DFT results

Q: What does DFT-r2SCAN give for the (31-1) surface of Pd5S2 (C2/c)?
A: The surface energy γ is 0.68 J/m^2.